Computed values

formula & case & theory & remark & log10 of the rate of crossing the barrier in s⁻¹ (from the gas at 1 Torr, per free site, 400 °C) & log10 of the rate of crossing the barrier in s⁻¹ (from the gas at 1 Torr, per free site, 600 °C) & log10 of the rate of crossing the barrier in s⁻¹ (from the gas at 1 Torr, per free site, 800 °C) & log10 of the rate of crossing the barrier in s⁻¹ (from the gas at 1 Torr, per free site, 1000 °C) \\
\hline
chlorine-terminated Si(001)-2×1 surface & reaction SiH3(g) + Cl* → SiH3Cl(g) (abstraction by a radical) at a surface Si atom, cell cross-section 2.36 nm² parallel to the surface & transition-state theory on r2SCAN+rVV10 & this method missed its lab check on barriers; a barrierless path may exist & 3.2 & 3.4 & 3.5 & 3.7 \\
chlorine-terminated Si(001)-2×1 surface & reaction GeH4(g) + Cl* → H* + GeH3Cl(g) (exchange with a surface group; the two bonds swap partners) at a surface Ge atom next to Si, cell cross-section 2.36 nm² parallel to the surface & transition-state theory on rev-vdW-DF2//r2SCAN+rVV10 & not checked against measurements & -6.4 & -4.3 & -2.9 & -1.9 \\